Compound	Space group	Case	Method	Remark	Result
WMoN	Imma	(110) surface, 5.9 Å film	PBEsol	-	average DOS within approximately ±0.2 eV of the Fermi level 0.898 states/eV per atom
6R-TaS$_{2}$	-	sheet, 3 monolayers	PBE+D3(BJ)	-	average DOS within approximately ±0.2 eV of the Fermi level 0.526 states/eV per atom
CaAlSi	-	(11-20) film, film thickness ~10 Å, plane indexed on the ordered lattice, Cd replacing the outermost Ca atoms	PBE+D4	-	average DOS within approximately ±0.2 eV of the Fermi level 0.464 states/eV per atom
Ge5Si2C	P3m1	(11-20) surface, 5.6 Å film	PBE	-	average DOS within approximately ±0.2 eV of the Fermi level 0.288 states/eV per atom
CoNiGeSi	-	(001) film, film thickness ~9 Å, plane indexed on the ordered lattice, Ru replacing the outermost Co atoms	PBE	-	average DOS within approximately ±0.2 eV of the Fermi level 0.421 states/eV per atom
PtPdSi2	Pmn21	(010) surface, 5.5 Å film	PBEsol	doubtful	average DOS within approximately ±0.2 eV of the Fermi level 0.610 states/eV per atom
Ti3CN2	P-3m1	(10-10) surface, 7.9 Å film	optB88-vdW	-	average DOS within approximately ±0.2 eV of the Fermi level 0.413 states/eV per atom
B1 TaC	-	(001) surface plane, 4.4 Å thick film	PBE	-	average DOS within approximately ±0.2 eV of the Fermi level 0.358 states/eV per atom
TaWMo	-	(010) film, film thickness ~14 Å, plane indexed on the ordered lattice, Re replacing the outermost Mo atoms	PW91	-	average DOS within approximately ±0.2 eV of the Fermi level 0.594 states/eV per atom
orthorhombic MoGe$_{2}$	-	(100) surface plane, 9.5 Å thick film	WC	-	average DOS within approximately ±0.2 eV of the Fermi level 0.592 states/eV per atom
L10 NiPd	-	(110) surface plane, 5.8 Å thick film	PBE	-	average DOS within approximately ±0.2 eV of the Fermi level 1.685 states/eV per atom; spin polarization around the Fermi energy -76.73 %; maximum local spin moment 0.904 μB
ordered NiGe$_{0.5}$Si$_{0.5}$	-	(100) film, approx. thickness 9 Å, Pt instead of the outermost Ge	WC	-	average DOS within approximately ±0.2 eV of the Fermi level 0.493 states/eV per atom